Calculated properties

sinoite (disilicon dinitride oxide), (110) slab, d_slab = 9.4 Å by r2SCAN -> ionisation energy 6.91 eV